Computed values

tetragonal SnHg2MgTe4 [I-4, tetragonal]; HSE06 (remark: without LO-TO splitting); top zone-centre optical mode: 225 cm-1